Simulation summary

r2SCAN predicts that the (001) surface of CaLa2Zn (space group Immm) (12.3 Å film) has a surface energy of 0.98 J/m².